With rev-vdW-DF2, we obtain for the band of the O-H stretch of weakly hydrogen-bonded OH bonded to Si (one mode per cell) at the reacting site after the step O-H* + SiH3(NiPr2) → O-SiH3* + HNiPr2 on α-cristobalite SiO2(101) with 4.9 single silanols per nm² (1.6 nm² cell) (remark: not checked against measurements; the product may have lower forms) a surface-normal component of the infrared intensity per cell of 1.4 km/mol.

With rev-vdW-DF2, we obtain for the band of the C-C stretch of CH bonded to C and Si (one mode per cell) at the reacting site after the step C2H2(g) → C2H2* (at the two atoms of one dimer (bare Si and bare Si)) on Si(001)-(2×1) surface terminated with hydrogen except at the reaction site (computational cell 2.4 nm² in area) (remark: not checked against measurements; the product may have lower forms) a surface-normal component of the infrared intensity per cell of 0.1 km/mol.